First-principles data

VNbIn2O6 (space group #148) by PBEsol (remark: doubtful: the cell and its end members may not have kept one structure) → energy of mixing from InVO3 and InNbO3 in the R3c structure 78.32 meV/atom